We ran r2SCAN molecular dynamics on the recoil ejection of HfS from the surface of initially bare m-HfO2(-111) in which O has been exchanged for S, 5.3 per nm² (kick along the outward normal to the group HfS as a whole with ligands that it shared with its neighbours, which has 3 Hf-O, 2 Hf-S and 1 S-Hf bonds to the surface and whose Hf lies 1.44 Å below the highest atom, 1.31 nm² cell at 0 K) (remark: not checked against measurements) and found that its estimated final outward KE of escaped HfS2 following a recoil of 20.07 eV is 1.02 eV and its estimated final outward KE of escaped HfS2 following a recoil of 21.22 eV is 2.3 eV. We ran harmonic transition-state theory on rev-vdW-DF2 on the reaction Ru(CH3)Cp(CO)2* + O* → Ru(CH3)(CO)2* + cyclo[CH(O)CHCHCHCH]* on Ru(0001) (remark: this method missed its lab check on barriers; a ligand is bound by another atom than usual; only an estimate, as no saddle converged) and found that its log10(k_rev/s⁻¹) at 300 °C, per site at unit coverages is 1.2. We ran r2SCAN + T-matrix and Boltzmann transport on Ta in an interstitial position (Ta(i)) in c-BP (charge +1, no free-carrier scattering) (remark: this method missed its lab check on dopants that give free carriers) and found that its 300 K lattice thermal conductivity at a defect density of 1E17 cm-3 is 460 W m⁻¹ K⁻¹, its lattice thermal conductivity κL (300 K, 1e18 defects/cm³) is 395 W m⁻¹ K⁻¹, its phononic thermal conductivity at 300 K with 1 × 10¹⁹ defects per cubic centimetre is 229 W m⁻¹ K⁻¹ and its kph (300 K, defect conc. 1e20 cm⁻³) is 74.4 W m⁻¹ K⁻¹. We ran HISS on the H interstitial near the amorphous Al2O3/monolayer MoS2 interface (0.1 Å into the monolayer MoS2 from interface 2, bonded to 1 O at charge +1, bonded to 1 Al at charge -1, Fermi level at the VBM of monolayer MoS2, against H2 molecules) (remark: one site in one model; includes a wider rearrangement of the stack; its depth differs with its charge; not checked against measurements) and found that its defect formation energy in charge state +1 is -3.94 eV. When an N atom (in C4H12HfN2; bonded to 2 C and Hf, and to Ti of the surface) of the adsorbed product of the step Hf(NMe2)3* → Hf(NMe2)2* + NMe2* (earlier: Hf(NMe2)4 dissociates at its bond to NMe2) on clean TiN(100) (coverage 0.86 per nm²) is calculated with RPBE ΔSCF on r2SCAN+rVV10 geometries (remark: not checked against measurements; the program warned about the relaxation's electronic state; the product may have lower forms), the N 1s CLS (reference: N bonded to 2 C and Hf in gaseous Hf(NMe2)4, adsorbate-free surface WF added) is -1.38 eV. We ran PBE0-D3(BJ)//ωB97X-D3(BJ) on the gas-phase dissociation Hf(CF3)(NMe2)3 → Hf(CF3)(NMe2)2 + NMe2 (remark: not checked against measurements) and found that its bond cleavage energy at 0 K is 4.21 eV. When Mn migration by the vacancy mechanism in TiAl3 (space group I4/mmm) (starting from Mn on Al's site and a vacancy of Al, whose lowest pair has Mn moved to Ti's site) is calculated with optB86b-vdW on r2SCAN geometries (remark: the same calculation in r2SCAN missed its lab check; a lower, disordered structure isn't counted; an upper bound), the Ea for diffusion at constant cv is 0.69 eV. We ran PBEsol ΔSCF on r2SCAN+rVV10 geometries on a Co atom (bonded to 4 C and Co) of intact adsorbed Co2(CO)8 on bare CoSi2(111), ending in a Si-Co-Si trilayer (coverage 0.91 per nm²) (remark: its lab check passed, but had no case like this; at best metastable, as a reacted form is lower; a charge-transfer final state, so the main line may lie higher; less sure for a transition metal in a compound) and found that its Co 2p3/2 chemical shift referenced to the substrate's own Co 2p3/2 line is 1.84 eV. We ran transition-state theory on PBEsol on B/Mo(100) (single adatom) (remark: the same calculation in r2SCAN+rVV10 missed its lab check on barriers; the prefactor is assumed, and may be tenfold off) and found that its single-path hopping rate in the most favorable direction at 25 °C is 5.7e-18 s⁻¹, its single-path hopping rate in the most favorable direction at 100 °C is 7.8e-12 s⁻¹, its single-path hopping rate in the most favorable direction at 250 °C is 8.3e-05 s⁻¹ and its single-path hopping rate in the most favorable direction at 400 °C is 0.70 s⁻¹. We ran PBEsol on rescaled r2SCAN geometries on B in an interstitial position (B(i)) in WC (space group No. 187) (under 1 bar each of B2H6 and H2, if no compound forms) (remark: not checked against measurements; beyond the dilute limit, so only a formal value) and found that its log₁₀ solubility of B (B/host atomic ratio) at 400 °C is 0.1 and its log₁₀ solubility of B (B/host atomic ratio) at 800 °C is 1.9. When surface Al(C2H5)3 splitting into Al(C2H5)2 and C2H5, all adsorbed, on Al/Ni-terminated NiAl(110) precovered with 1.2 iPr-amd per nm² (1.64 nm² cell, iPr-amd: N,N'-diisopropylacetamidinate) is calculated with harmonic transition-state theory on RPBE//rev-vdW-DF2 (remark: the layer rearranges into a higher form than its reference, and a lower one may exist; an earlier saddle may be higher; may be too fast, as any rise to the separated fragments isn't counted; the reactant is unbound in this method, so this means little), the log10 of the forward rate constant in s⁻¹ at 200 °C is 2.7, the log10 of the forward rate constant in s⁻¹ at 300 °C is 4.4 and the log10 of the forward rate constant in s⁻¹ at 400 °C is 5.6. We ran r2SCAN+rVV10 on a short-circuited TiN(111)/Al0.67Sc0.33N(0001)/TiN(111) capacitor with a wurtzite film and Ti-terminated electrodes (8 cation planes thick, ordered alloy with zigzag chains of the rarer cation, rock-salt TiN strained to fit the film, abrupt single-domain model, with Ru in place of the metal of the electrode's first plane at its top interface) (remark: not checked against measurements; the electrode is strained by up to 5.6%; an electrode reconstructed) and found that its difference in electron barrier height averaged over both contacts (upward minus downward polarisation) is -0.47 eV, its energy asymmetry between the polar states, E(Pup) − E(P_down) is -1.83 J m⁻² and its first-order offset voltage applied to the top electrode to make Pup and P_down equally stable is 0.83 V.